Ta4AlC3 (space group P63/mmc), P substituting for C (site 2 of 2), 4.17% P by r2SCAN → lattice constant a 3.140 Å, lattice constant c 24.24 Å, mean distance from the doped site to its 6 nearest neighbours 2.372 Å, change in volume per atom 1.226 %
orthorhombic ordered Ge₀.₁₂₅Si₀.₈₇₅ (space group Pmma), neutral Ge-on-Si antisite defect (Ge_Si) (site 2 of 5), Si-rich environment, 32 atoms per supercell by r2SCAN → formation energy -0.04 eV
tetragonal Ga5 Mn1 Zr1 (space group P4/mmm), neutral Ga-site vacancy (V_Ga) (12-fold site), cell size N_atoms = 28 by PBEsol+DMFT → largest lasting moment of a d shell in the paramagnet 1.938 μB, largest instantaneous moment of a d shell 2.582 μB
Nb2W2Mo (space group Fmm2), (010) surface, 9.0 Å film by r2SCAN → surface energy 2.89 J/m2
HfFeIrGa (space group F-43m), Co substituting for Ir, 1 in 8 by HSE06 → computed widest gap near the Fermi level 0.909 eV, computed gap between filled and empty levels 0.909 eV
AgSbS2 (space group P2/c) by PBEsol → lowest optical phonon at the zone centre (negative if imaginary) 31.39 cm⁻¹
trigonal Ag4 Cu5 (space group P3m1), Mg-for-Ag substitution (Mg_Ag) (site 2 of 4), 25% Mg substitution by HSE06 → density of states within about 0.4 eV of the Fermi level 0.240 states/eV per atom
trigonal Ca1 Cu2 S2 (space group P3̄m1) by r²SCAN+D4 → volume 16.9 Å³/atom